{"compound": "BaMgBiH", "space_group": "P4/nmm, no. 129", "method": "DFT (PBEsol)", "calculated band gap [eV]": 0.45}
{"compound": "Sb2SSe2", "system": "freestanding sheet, bilayer, one layer rotated by 180°, Se directly above Se", "method": "rev-vdW-DF2", "calculated band gap [eV]": 0.42}
{"compound": "SrLaRh", "space_group": "Cmcm, no. 63", "method": "HSE06 hybrid DFT", "calculated band gap [eV]": 0.00}
{"compound": "Hf4ZnSn", "space_group": "P4/nmm", "system": "2 + 2 superlattice", "method": "HSEsol", "calculated band gap [eV]": 0.00}
{"compound": "CaC2-type BaO2", "method": "r2SCAN meta-GGA", "calculated band gap [eV]": 2.74}
{"compound": "ordered Si0.5Ge0.5O2", "space_group": "P222_1, no. 17", "system": "superlattice with a 4 + 4 repeat", "method": "GW (G0W0 from r²SCAN)", "calculated band gap [eV]": 7.75}
{"compound": "NbWS4", "space_group": "R-3m, no. 166", "system": "superlattice with a 1 + 1 repeat", "method": "r²SCAN+D3(BJ)", "calculated band gap [eV]": 0.00}
{"compound": "ordered AgBr0.5I0.5", "system": "freestanding sheet, bilayer, one layer rotated by 180°, I directly above Ag", "method": "HSE06@PBE", "calculated band gap [eV]": 2.29}